{"formula": "amorphous mixed oxide of indium, gallium and zinc in the atomic proportions 5:1:3", "case": "Zn atom (bonded to 4 O; 3.64 Å from the defect) at an O vacancy holding two H (charge 0; as two H on metals; the missing O was bonded to 2 In, 1 Ga and 1 Zn; nearest metals Zn at 2.1 Å, Ga at 2.1 Å, In at 2.2 Å, In at 2.3 Å and In at 3.4 Å)", "xc": "LAK on r2SCAN geometries", "remark": "such values missed their lab check; a learned potential made the glass", "⁶⁷Zn quadrupolar coupling constant C_Q [MHz]": -17.3}
{"formula": "amorphous In-Ga-Zn oxide (In:Ga:Zn = 2:1:2)", "case": "Zn atom (neighbours O at 1.93, 1.96 and 2.05 Å; H at 1.64 Å; nearest metal In at 2.91 Å; 1.64 Å from the defect) at an O vacancy holding two H (charge 0; as two H on metals; the missing O was bonded to 3 In and 1 Zn; nearest metals In at 2.0 Å, Zn at 2.1 Å, In at 2.2 Å, In at 2.3 Å and Zn at 3.6 Å)", "xc": "HSE06 on r2SCAN geometries", "remark": "such values missed their lab check; a learned potential made the glass", "⁶⁷Zn quadrupolar coupling constant C_Q [MHz]": 23.8, "η (EFG)": 0.09}
{"formula": "amorphous mixed oxide of indium, gallium and zinc in the atomic proportions 1:2:1", "case": "Zn atom (neighbours O at 2.04, 2.04, 2.04 and 2.39 Å; H at 1.64 Å; nearest metal Ga at 2.92 Å; 1.64 Å from the defect) at an O vacancy holding one H (charge -1; as H on metal; the missing O was bonded to 1 In, 1 Ga and 1 Zn; nearest metals Ga at 1.6 Å, Zn at 1.7 Å, In at 2.5 Å, Zn at 3.2 Å and Ga at 3.2 Å)", "xc": "LAK on r2SCAN geometries", "remark": "such values missed their lab check; a learned potential made the glass; metals trap two of the electrons, and in HSE06 such forms are almost never as stable as charge +1", "⁶⁷Zn quadrupolar coupling constant C_Q [MHz]": -15.7, "η (EFG)": 0.40}
{"formula": "amorphous mixed oxide of indium, gallium and zinc in the atomic proportions 5:1:6", "case": "Zn atom (bonded to 4 O; 3.80 Å from the defect) at interstitial H (charge -1; as a hydroxyl; nearest metals Zn at 2.4 Å, In at 2.4 Å, Zn at 2.4 Å, In at 2.5 Å and Zn at 2.9 Å)", "xc": "LAK on r2SCAN geometries", "remark": "such values missed their lab check; a learned potential made the glass; the structure isn't a minimum in HSE06; it may ionize in a larger cell; metals trap two of the electrons, and in HSE06 such forms are almost never as stable as charge +1", "⁶⁷Zn quadrupolar coupling constant C_Q [MHz]": -23.2}